Computed values

Formula  System  Functional  Remark  ΔG of the reactant complex vs. separated reactants (25 °C) [kJ/mol]  Gibbs free energy of the first transition state (Ge-O bond formation and H transfer) relative to the separated reactants at 25 °C [kJ/mol]  Free energy of intermediate 1 (adduct) at 25 °C with respect to the separated reactants [kJ/mol]  ΔG(TS2, Ge–Ge cleavage) vs. separated reactants at 25 °C [kJ/mol]  G(INT2) − G(separated reactants) at 25 °C (bond broken, new group on the center) [kJ/mol]  Free energy of the H-transfer transition state TS3 relative to the isolated reactants at 25 °C [kJ/mol]
Ge-Ge bond-breaking attack of OH⁻(aq) on the Ge(GeH₃)(OH)₂-GeH₃ cluster model of germanium  with 6 extra explicit water molecules and 1 M etchant, via an associative route  ωB97M-V/C-PCM//B3LYP-D4  this method missed its lab check  -5.8  28.7  19.7  39.1  35.4  53.6